Formula & Space group & Case & Functional & Remark & Distance from Y to P (the 2 nearest P among the neighbors of Y and of its starting site) [Å] & Distance from Y to P (the 3rd nearest P among the neighbors of Y and of its starting site) [Å] & Distance from Y to P (the 4th nearest P among the neighbors of Y and of its starting site) [Å] \\
\hline
zinc blende boron phosphide & #216 & substitutional Y impurity at the B site ($\mathrm{Y_{B}}$), net charge +2, off-centre Y in the optimised geometry & r²SCAN & rough, as its electronic state depends on the k-points; its structure depends on the supercell's size & 2.42 & 2.54 & 2.65 \\